Computed values

* EuCu (P63/mmc): optPBE-vdW formation enthalpy -0.18 eV per atom
* triclinic Ni₂Cu₄Pd (P1̄, #2): optB86b-vdW (remark: doubtful: it includes the strain energy of another functional's geometry) formation enthalpy -0.01 eV per atom
* tetragonal ordered TiTa₀.₅Nb₀.₅CuAl₅ (I4/mmm, #139): GAM formation enthalpy -0.25 eV per atom
* rhombohedral CdSrS₂O₈ (R3̄, #148): SevenNet-l3i5 (machine-learned potential) formation enthalpy -1.77 eV per atom